## Sc2LuN3 in Immm, +0.8% uniaxial strain parallel to [001]
PBE results
cell length a: 3.251 Å
cell length b: 4.606 Å
lattice constant c: 9.844 Å
mass density: 6.915 g/cm³
average nearest-neighbour interatomic distance: 2.276 Å
minimum first-shell coordination distance d_min of N: 2.263 Å

## HfPt3Se8, sheet, +2.4% biaxial strain in its plane
PBEsol results
E(ε) − E(0): 9.810 meV/atom
mean in-plane stress (σ_xx + σ_yy)/2 (negative in compression): 1.756 N/m

## In2GaScAs4 in P3m1
MACE-MPA-0+D3(BJ) (machine-learned potential) results
c44: 8.92 GPa

## Li2TaSbO6 in C2/m
PET-OMat-S (machine-learned potential) results
wavenumber of the lowest-lying optical phonon at the Brillouin zone centre (negative if imaginary): 23.71 1/cm